Simulation summary

Task: estimate the r2SCAN result for Al$_8$NbMo$_3$N$_{16}$H$_8$ (Pmm2).
Answer: formation energy from the elements -0.98 eV/atom

Q: What does r2SCAN give for CuSbTe (Pnma)?
A: The formation energy from the elements is -0.08 eV/atom.

Q: What does r2SCAN give for Ta2MoOs (Fm-3m)?
A: The formation energy from the elements is -0.45 eV/atom.

Q: What does r2SCAN give for Ta$_{27}$C$_{26}$O (Fm-3m) (without spin polarization)?
A: The formation energy from the elements is -0.73 eV/atom.

Q: What does optB86b-vdW give for Ru$_{11}$BrClO$_{47}$ (P1)?
A: The formation energy from the elements is -0.68 eV/atom.

Task: estimate the r2SCAN result for HfTi$_2$Al (Cmcm).
Answer: formation energy from the elements -0.27 eV/atom

Q: What does r2SCAN give for Ca$_6$Nb$_{34}$C$_{39}$ (I4/m)?
A: The formation energy from the elements is -0.50 eV/atom.

Task: estimate the r2SCAN+rVV10 result for Ba$_2$Sr$_2$ZrW$_3$O$_6$N$_6$ (Cc).
Answer: formation energy from the elements -2.09 eV/atom

Q: What does r2SCAN give for Co$_2$Ge (I4/mmm)?
A: The formation energy from the elements is 0.10 eV/atom.

Task: estimate the r2SCAN+U result for Ce$_7$Ni$_2$O$_{16}$ (Cmmm).
Answer: formation energy from the elements -3.29 eV/atom

Task: estimate the r2SCAN result for KB$_4$CN$_3$ (P6$_3$/mmc).
Answer: formation energy from the elements -1.00 eV/atom

Q: What does r2SCAN give for CaLaAlGeO$_6$ (R3)?
A: The formation energy from the elements is -3.05 eV/atom.